Computed values

Calculations on BaAgSi [Immm] with r2SCAN yield a L* value of 75, an a* value of 2, a colour coordinate b* of 10 and a C*ab of 10.
With r2SCAN, we obtain for Ba2Ga3Mg4Zn [P-4m2, #115] a L* value of 74, an a* value of 4, a colour coordinate b* of -4 and a C*ab of 6.
With r2SCAN, we obtain for N4Sb3Th4 [Amm2, #38] a L* value of 70, an a* value of -9, a colour coordinate b* of 5 and a C*ab of 11.
Calculations on Au5Pd6Sc [Immm, #71] with r2SCAN yield a L* value of 80, an a* value of 1, a colour coordinate b* of 1 and a C*ab of 1.